First-principles data

| formula | space group | theory | lattice parameter along the a axis [Å] | unit cell dimension b [Å] | lattice parameter c [Å] | lattice angle β of the conventional cell [deg] |
|---|---|---|---|---|---|---|
| Fe₄Mn₃O₁₂Sn | #12 | PBE+U | 10.65 | 7.564 | 7.510 | 134.8 |